DFT results

Al5N2As3 (I-4m2) was studied in PET-OMat-S (machine-learned potential), where its bulk elastic modulus equals 100 GPa. HfTiSb (P4/nmm) was studied in PET-MAD-S 1.6 (machine-learned potential), where its bulk elastic modulus equals 112 GPa. Within hybrid DFT (HSE06), Ba2AgO3 (Immm) is found to have a bulk elastic modulus of 84 GPa. Hf2ZrN2 (R3m) was studied in DFT (PBEsol), where its bulk elastic modulus equals 201 GPa. Within DFT (PBEsol), PdAu2In (I-4m2) is found to have a bulk elastic modulus of 155 GPa. Within HISS, La4Al4SeS (C2/m) is found to have a bulk elastic modulus of 70 GPa. BaMgO2 (Cmcm) was studied in PET-OMAD-S (machine-learned potential), where its bulk elastic modulus equals 93 GPa. Within PET-OMat-S (machine-learned potential), MgZnCdSeTe2 (C2) is found to have a bulk elastic modulus of 40 GPa.